With HISS, we obtain for a neutral Mo vacancy in Mo2Zn9Al3 in P-3m1 (42-atom cell) a density of states within about 0.4 eV of the Fermi energy of 0.225 states/eV per atom.
With vdW-DF2, we obtain for W substituting for Ti (5-fold site) in Ti4N3 in Cmmm (1 in 16) a density of states within about 0.4 eV of the Fermi energy of 0.522 states/eV per atom.
With AM05, we obtain for a substitutional Ti impurity at the Mo site (Ti_Mo) (site 1 of 4) in Co2 Mo2 Ru3 in P3m1 (25% Ti) (remark: doubtful) a density of states within about 0.4 eV of the Fermi energy of 1.064 states/eV per atom, a spin polarization around the Fermi energy of -6.97 %, a net spin magnetization integrated over the cell of 2.867 Bohr magnetons and a largest atomic spin magnetic moment of 1.503 Bohr magnetons.
With rVV10, we obtain for a neutral Nb-on-W antisite in NbWS3Te in Pm (36-atom cell) a density of states within about 0.4 eV of the Fermi energy of 0.567 states/eV per atom.
With PBEsol, we obtain for a substitutional Cd impurity at the In site (Cd_In) (site 1 of 2) in In3 Pd12 Pt1 in P4/mmm (1 in 6) a density of states within about 0.4 eV of the Fermi energy of 0.960 states/eV per atom.
With PBEsol, we obtain for a substitutional As impurity at the P site (As_P) in Ba1 P2 V2 in I4/mmm (1 in 10) a density of states within about 0.4 eV of the Fermi energy of 0.654 states/eV per atom.
Calculations on a neutral Co-on-Au antisite defect (Co_Au) in Au1 Co4 Zr1 in F-43m (24-atom cell) with r2SCAN yield a density of states within about 0.4 eV of the Fermi energy of 0.983 states/eV per atom, a spin polarization around the Fermi energy of -55.44 %, a net spin magnetization integrated over the cell of 26.58 Bohr magnetons and a largest atomic spin magnetic moment of 1.930 Bohr magnetons.
With r2SCAN+rVV10, we obtain for Al2 Ca1 Si2 in P63/mmc a density of states within about 0.4 eV of the Fermi energy of 0.155 states/eV per atom.
Calculations on a neutral vacancy on the Sr sublattice (V_Sr) in Ga4 Pt1 Sr2 Zn3 in P-4m2 (30-atom cell) with rVV10 yield a density of states within about 0.4 eV of the Fermi energy of 0.442 states/eV per atom.
With HSE06, we obtain for Au4InSn2 in Pbam (remark: doubtful) a density of states within about 0.4 eV of the Fermi energy of 0.271 states/eV per atom.
With r2SCAN+SOC, we obtain for Al4 Hf1 Ni2 Zn1 in I4/mmm a density of states within about 0.4 eV of the Fermi energy of 0.363 states/eV per atom.
With r2SCAN+D4, we obtain for a neutral Ca interstitial in Ca6Ag16N in Im-3m (46-atom cell) a density of states within about 0.4 eV of the Fermi energy of 0.357 states/eV per atom.
With PBEsol, we obtain for Co8 Ta3 W1 in P3m1 a density of states within about 0.4 eV of the Fermi energy of 1.450 states/eV per atom.
With HSE06, we obtain for a substitutional Ga impurity at the In site (Ga_In) (site 2 of 5) in Ag1 In12 Mg3 in P4/mmm (4.17% Ga) a density of states within about 0.4 eV of the Fermi energy of 0.377 states/eV per atom.
With WC, we obtain for OsAlO4 in P21/c a density of states within about 0.4 eV of the Fermi energy of 0.525 states/eV per atom, a spin polarization around the Fermi energy of -19.11 % and a largest atomic spin magnetic moment of 0.464 Bohr magnetons.
With r2SCAN+D4, we obtain for a neutral vacancy on the Ag sublattice (V_Ag) (site 2 of 4) in Ag9 Bi1 In2 in P4/mmm (24-atom cell) a density of states within about 0.4 eV of the Fermi energy of 0.292 states/eV per atom.
Calculations on a substitutional Mn impurity at the Co site (Mn_Co) in Co1 Ru1 Y2 in P4/mmm (1 in 8) with r2SCAN (remark: doubtful: the cells may be in different spin or electronic states, so their differences needn't come from the stated change) yield a density of states within about 0.4 eV of the Fermi energy of 0.715 states/eV per atom and a net spin magnetization integrated over the cell of 7.657 Bohr magnetons.
With r2SCAN, we obtain for a substitutional Cd impurity at the In site (Cd_In) in Au2 In1 in Cmc21 (1 in 12) a density of states within about 0.4 eV of the Fermi energy of 0.288 states/eV per atom.
With HSE06, we obtain for a substitutional Sn impurity at the Si site (Sn_Si) in Ni6 Sb1 Si1 in P4/mmm (1 in 4) a density of states within about 0.4 eV of the Fermi energy of 0.358 states/eV per atom.
Calculations on a neutral B interstitial in YPd3AuB in P-31m (36-atom cell) with HISS yield a density of states within about 0.4 eV of the Fermi energy of 0.287 states/eV per atom.
Calculations on a neutral Cl vacancy (3-fold site) in K4W2OCl10 in I4/mmm (34-atom cell) with r2SCAN yield a density of states within about 0.4 eV of the Fermi energy of 0.639 states/eV per atom.
Calculations on a substitutional W impurity at the Zr site (W_Zr) in In1 Pt1 Zr6 in Pm-3 (1 in 24) with HSE06 yield a density of states within about 0.4 eV of the Fermi energy of 0.705 states/eV per atom.
Calculations on a neutral vacancy on the Ge sublattice (V_Ge) (site 13 of 13) in C2 Ge13 Sn1 in Cm (48-atom cell) with HISS (remark: doubtful: a label or description may not fit the structure that was computed) yield a density of states within about 0.4 eV of the Fermi energy of 0.132 states/eV per atom.
With HSE06, we obtain for Ba1 F1 Mn1 P1 in P4/nmm a density of states within about 0.4 eV of the Fermi energy of 0.249 states/eV per atom, a spin polarization around the Fermi energy of 25.79 % and a largest atomic spin magnetic moment of 3.475 Bohr magnetons.